compound	space group	system	method	remark	result
clean Cu(110)	-	N atom (in NH2; bonded to 2 H, and to 2 Cu of the surface; one of 2 alike) of the adsorbed product of the step N2H4 → NH2* + NH2* (N2H4 dissociates at its N-N bond), at a coverage of 0.93/nm²	RPBE ΔSCF on r2SCAN+rVV10 geometries	the product may have lower forms	BE(N 1s) relative to the Fermi edge with single-line experimental calibration 397.74 eV
non-crystalline In–Ga–Zn oxide with [In]:[Ga]:[Zn] = 1:1:2	-	Ga atom (with a share of the trapped electrons; neighbours O at 1.85 and 1.86 Å; nearest metal In at 2.76 Å; 2.73 Å from the defect) at an O vacancy (charge 0; the missing O was bonded to 1 In and 2 Zn; nearest metals Zn at 1.9 Å, Zn at 2.0 Å, Ga at 2.7 Å, In at 2.7 Å and Zn at 3.5 Å)	r²SCAN	such values missed their lab check; a learned potential made the glass	⁷¹Ga QCC (C_Q) 53.8 MHz; electric-field-gradient (EFG) asymmetry η 0.41
bare Ir(111)	-	surface Ir atom (bonded to 9 Ir, and to Al of the adsorbate; level with the adsorbate-free surface's top heavy atom) beside intact adsorbed Al(NMe2)3, coverage 0.98 per nm²	r2SCAN ΔSCF on r2SCAN+rVV10 geometries	its lab check passed, but had no case like this	BE(Ir 4f7/2) relative to the Fermi edge with single-line experimental calibration 60.28 eV; Ir 4f7/2 core-level shift with respect to the substrate line -0.52 eV; Ir 4f7/2 initial-state shift vs. the substrate line -0.63 eV; final-state contribution to the Ir 4f7/2 core-level shift relative to the substrate peak 0.11 eV
Zn-doped monoclinic ZrO2 (P21/c) with Zn on 3.12% of cation sites and charge-compensating vacancies on 1.56% of O sites	-	in-plane lattice fixed to the polar phase's (001) plane at +2% biaxial strain, most stable orientation of this phase, one Zr31ZnO63 special quasirandom structure	LDA	not checked against measurements	relative energy with respect to the ferroelectric Pca2_1 film -70.2 meV per formula unit
an O vacancy with added N near the interface of monoclinic HfO2(001) on amorphous SiO2	-	0.6 Å into the amorphous SiO2 from interface 1	HSE	one site in one model; shallow levels aren't counted; the defect moves or rebonds away from this site; includes a wider rearrangement of the stack; a more oxidized form may be more stable; its depth differs with its charge	lowest-energy charge state with the Fermi level at the valence-band maximum of monoclinic HfO2 3 e; defect charge state favoured when the Fermi level sits at the conduction-band minimum of m-HfO2 -1 e
zinc-blende BN	-	carbon–vacancy complex (CN–VN), charge -1, spin 1/2, about Cs symmetry, nucleus: B with 3 N at 1.53 to 1.60 Å, with the most spin	HSE	in a test radical the isotropic part was over 25% off the all-electron value	a_iso(¹¹B) 193 MHz; axial part b of the boron-11 hyperfine tensor (where A∥ = a + 2b) 20.5 MHz
the reaction Cu(CF3C(O)CC(CF3)O)(vtms)* → Cu(vtms)* + CF3C(O)CC(CF3)O* on Al/Cu-terminated θ-CuAl2(101)	-	vtms: vinyltrimethylsilane, SiC5H12	rev-vdW-DF2	the saddle has no imaginary mode on a rigid slab	length of the breaking Cu-O bond in the transition state 2.63 Å; transition-state net Bader charge of the adsorbate -2.28 e; ΔZPE‡ (forward) 0.00 eV
reaction Ru(CH2CHCHCH2)(PhEt)* → Ru(CH2CHCHCH2)* + PhEt* on Ru(0001) precovered with 5.0 O per nm²	-	1.59 nm² cell, PhEt: ethylbenzene	harmonic transition-state theory on r2SCAN+rVV10//rev-vdW-DF2	the same calculation in rev-vdW-DF2 missed its lab check on clean surfaces' barriers; may be too fast, as any rise to the separated fragments isn't counted	common logarithm of the reaction probability per surface collision from the gas phase at 300 °C, layer blocking not included 0.0
Al8SbAs7	F-43m, No. 216	interstitial fluorine atom (F_i), alloy with ordered site occupancies	r2SCAN with HSE06 band edges	a lower state may be missing	(+/-) thermodynamic transition level above the valence band edge 0.22 eV; (+/-) thermodynamic transition level below the conduction band edge 1.43 eV
bond-breaking step that turns adsorbed HfNF2 into adsorbed HfNF plus fluorine adatom on Hf/N-terminated HfN(100)	-	-	harmonic transition-state theory on RPBE//rev-vdW-DF2	-	log10(k1/s⁻¹), forward step, T = 200 °C 1.2; log10(k1/s⁻¹), forward step, T = 300 °C 3.3; log10(k1/s⁻¹), forward step, T = 400 °C 4.8; log10 of the backward rate constant in site⁻¹ s⁻¹ at 300 °C and unit coverages 4.0
Na-substituted CdTe (F-43m, 1.56% Na occupancy on the Cd site, 2.3×10²⁰ cm⁻³)	-	neutral dopants in a periodic supercell, lattice constants fixed at the undoped r2SCAN+rVV10 values, without SOC	TASK on r2SCAN geometries	not checked against measurements	Fermi level position below the VBM in a rigid-band model of the undoped host with the same number of holes 0.081 eV; rigid-band DOS at EF of the host at the same p-type carrier concentration 4.3e+21 per eV per cm³
amorphous SiO2 (4.1 F nm⁻²)	-	etch step (*O)2SiF2 + Cl(g) → (*O)SiClF2 + *O• (Cl• breaking the Si-O back bond, from the Si side), Si site, starting bonds (Å): F 1.56, F 1.58, O 1.60, O 1.61, cell 1.45 nm²	transition-state theory on HSE06-D3(BJ)//r2SCAN+rVV10 with a CCSD(T) cluster correction	this method missed its lab check on barriers; a lower path may exist; one patch of a glass that a learned potential made; one site of one small amorphous model; semilocal DFT tends to lower or remove radicals' barriers; the surface is metastable, as it has a lower form	log10 of the rate constant (s⁻¹) from the adsorbed state at 25 °C -24.9; log10 of the rate constant (s⁻¹) from the adsorbed state at 250 °C -8.9
non-crystalline In–Ga–Zn oxide with [In]:[Ga]:[Zn] = 10:1:1	-	O atom (bonded to 3 In at 2.07 to 2.10 Å), quenched, defect-free, sample ID 5	r²SCAN	such values missed their lab check; a learned potential made the glass	¹⁷O quadrupole coupling C_Q (eQV_zz/h) 5.57 MHz; electric-field-gradient (EFG) asymmetry η 0.14
Cl substituting for Al at the coincidence interface of Al-terminated θ-CuAl2(001) with Ta-terminated WC-type TaN(0001)	-	one solute atom per 1.08 nm², matched at 3:15 surface cells, rotated by 15°, TaN strained by 0.1% and -3.7%	RPBE	the same calculation in r2SCAN missed its lab check; an idealized interface, with no sites tried inside the TaN; the fracture surfaces are metastable; the conductor would break within itself first	effect of solute on work of separation, per solute atom, Rice-Wang (positive = cohesion-enhancing, negative = embrittling), CuAl2-side fracture surface carrying the solute -2.55 eV
the gas-phase dissociation CuCp(OH) → Cu(OH) + Cp	-	-	CCSD(T)//ωB97X-D3(BJ)	not checked against measurements	bond dissociation energy (BDE) at 0 K 2.25 eV
SiH3(NiPr2) adsorbed on bare Ti(0001)	-	coverage 0.84 per nm², reacted: split into SiC6H14N (on Ti) and 3 × H (on Ti), 3 Si-H bonds opened	vdW-DF2	the same calculation in r2SCAN+rVV10 missed its lab check; other products may be lower	reactive adsorption energy from the gas (negative if exothermic) -4.00 eV